the reaction Ni(dmap)2* → Ni(CH3N(CH3)CHCH(CH3)O)(dmap)* + H* on Ni/Si-terminated NiSi(111) (dmap: 1-dimethylamino-2-propoxide) was studied in harmonic transition-state theory on rev-vdW-DF2 (remark: this method missed its lab check on barriers; the barrier may be far too high, as the path may not begin at the reactant's lowest pose), where its log10 of the forward rate constant in s⁻¹ (200 °C) equals -8.8, its log10 of the forward rate constant in s⁻¹ (300 °C) equals -5.1, its log10 of the forward rate constant in s⁻¹ (400 °C) equals -2.5, its log10 of the backward rate constant in s⁻¹ (300 °C, per site at unit coverages) equals -2.5 and its log10 of the reaction probability per collision from the gas (300 °C) equals 0.0.
Within BEEF-vdW on rescaled rev-vdW-DF2 geometries, an adsorbed H atom on Ti5Si3(0001) with mixed Si–Ti termination (hydrogen in the energetically favored site, area density 2.1 nm⁻²) (remark: the same calculation in rev-vdW-DF2 missed its lab check on pure metals) is found to have an adsorption energy (H taken from gaseous ½ H2, negative if exothermic) of -1.20 eV.